Calculated properties

Task: estimate the HSE06 hybrid DFT result for interstitial Co in Pb2ZrTiO6 (R3m) (remark: a lower state may be missing; less sure for a partly filled d or f shell; an unsure finite-size correction; the host's gap is unsure; this method missed its lab check).
Answer: transition level (3+/5+) above Ev 0.31 eV and transition level (3+/5+) below Ec 3.61 eV

Task: estimate the HSE06 hybrid DFT result for Fe_Mo–V_Se complex in free-standing monolayer 2H-MoSe₂ (remark: a charge is only barely stable; such values missed their lab check).
Answer: double acceptor level (2-/-) above Ev 1.92 eV, double acceptor level (2-/-) below Ec 0.05 eV and defect level ε(-1/-2) with respect to the vacuum level -3.80 eV

Task: estimate the HSE06 hybrid DFT result for a vanadium-for-Si substitution complexed with a P-for-Si substitution in 4H-SiC (P6₃mc, hexagonal) (most stable configuration of each charge state) (remark: not checked against measurements).
Answer: donor level (0/+) above Ev 1.51 eV, pressure dependence of the (+1/0) level above EV, d(ET − EV)/dP 14 meV/GPa and shift per unit pressure of the (+1/0) trap depth measured from the conduction band edge, EC − ET -12 meV/GPa

Q: What does HSE06 hybrid DFT give for the Ca_{As} defect in monoclinic As₂Se₃ (occupying 4e with 3 Se neighbours at an average 2.42 Å) (remark: not checked against measurements)?
A: The transition level (-/+) above Ev is 0.91 eV and the transition level (-/+) below Ec is 1.13 eV.

Task: estimate the r2SCAN meta-GGA result for a Nb_{Hf}-In_{Hf} pair in monoclinic HfO₂ (net magnetization 1 μB (q = -1), 2 μB (q = -2), metastable geometry for q = -1) (remark: the pair isn't bound at some charges; this method missed its lab check).
Answer: double acceptor level (2-/-) above Ev 4.00 eV and double acceptor level (2-/-) below Ec 0.59 eV

Task: estimate the G0W0@r2SCAN + r2SCAN relaxation energies result for interstitial Ag in HfSiO4 (I41/amd) (remark: a lower state may be missing; less sure for a partly filled d or f shell; the carriers may be the host's own; an unsure finite-size correction; a charge may not be stable; the host's gap may be too narrow; not converged with the cell's size; not checked against measurements).
Answer: triple donor level (2+/3+) above Ev 0.47 eV

Q: What does G0W0@r2SCAN + r2SCAN relaxation energies give for the Arᵢ defect in Y₃Al₅O₁₂ garnet (remark: the carriers may be the host's own; a lower state may be missing; the guest may have taken a host atom's site; the host's gap may be too narrow; the carriers probably lie mostly on the host's atoms; a doubtful quasiparticle; not converged with the cell's size; not checked against measurements)?
A: The transition level (0/2+) above Ev is 3.16 eV.

Q: What does r2SCAN meta-GGA give for the Cd_{Ge} defect in diamond-cubic Ge (Fd-3m, cubic) (most stable configuration of each charge state) (remark: one charge would lose its carrier to a band)?
A: The acceptor level (-/0) above Ev is 0.00 eV, the pressure dependence of the (0/-1) level above EV, d(ET − EV)/dP is 1 meV/GPa and the shift per unit pressure of the (0/-1) trap depth measured from the conduction band edge, EC − ET is 45 meV/GPa.
Experimentally, Ge (Fd-3m) has a defect level above the valence band of 0.06 eV (for Cd, 300 K, acceptor).